## YGa6As7 (R3m)
GGA-PBEsol results
average electron effective mass: 0.04 m_e

## C6F4Br2 (P21/c)
r²SCAN+D3(BJ) results
average electron effective mass: 0.68 m_e

## ZrSn2S4Se2 (Cm), uniaxial ε_[010] = +2.4%, ε⊥ = 0
r²SCAN+D3(BJ) results
average electron effective mass: 0.66 m_e

## SrAg2C2O6 (P-3)
DFT-LDA results
average electron effective mass: 0.70 m_e

## C14H10N4O4 (P-1), at 1.5 GPa
r²SCAN+rVV10 results
average electron effective mass: 2.85 m_e

## C4H10F4SiS2 (P21/c)
r²SCAN+rVV10+SOC results
average electron effective mass: 1.28 m_e

## C6H12N2O8 (P-1)
r²SCAN+D3(BJ) results
remark: doubtful
average electron effective mass: 5.78 m_e

## InGa6P5As2 (R3m)
r²SCAN results
average electron effective mass: 0.14 m_e

## K3RbCl8F4 (I4/mmm)
HSE results
average electron effective mass: 0.62 m_e

## CHI3 (P6_3), under 3 GPa pressure
optPBE-vdW results
average electron effective mass: 0.63 m_e

## LaYSn2Sb2O12 (P31m)
r²SCAN results
average electron effective mass: 0.53 m_e

## BaCaNH (P63mc), +2.4% uniaxial strain along [0001], other dimensions held
TM results
average electron effective mass: 2.80 m_e

## silver(I) dicyanamide (Cmcm), uniaxial strain ε = +2% along [001]
LAK results
average electron effective mass: 0.43 m_e

## C10H14O4Pt (P-1), at 1.5 GPa
DFT-LDA results
average electron effective mass: 2.14 m_e

## silicon(IV) sulfide (C222_1)
rev-vdW-DF2 results
average electron effective mass: 1.11 m_e

## Ruddlesden–Popper K3Cd2F7
GGA-PBEsol results
average electron effective mass: 0.53 m_e

## beta-tridymite silicon(IV) oxide
BLYP results
average electron effective mass: 0.61 m_e
experimental value: SiO2 (amorphous): electron mass 0.5 m_e (film, tunnelling effective mass, thermally grown thin oxide, Fowler-Nordheim tunnelling)

## Ga3SbSe2Te4 (Pm)
rSCAN results
average electron effective mass: 0.39 m_e

## beta-divanadium pentoxide, uniaxial strain ε = +1% along [010]
r²SCAN+D3(BJ) results
remark: doubtful
average electron effective mass: 1.12 m_e

## C4Cl6 (C2/m), under 6 GPa pressure
r²SCAN+D3(BJ) results
remark: doubtful: two programs disagree under rVV10
average electron effective mass: 1.42 m_e

## InAlS2Se (Cmc21)
LMBJ results
average electron effective mass: 0.43 m_e

## NaSrHgBi (F-43m), -3% isotropic strain within the (001) plane
r²SCAN results
average electron effective mass: 0.22 m_e

## MgBi2O4 (C2/m), with the lattice vectors of CdBi2O4
HSE results
remark: doubtful
average electron effective mass: 0.52 m_e

## Tl3WO3F3 (R3), at 4 GPa
AM05 results
average electron effective mass: 0.66 m_e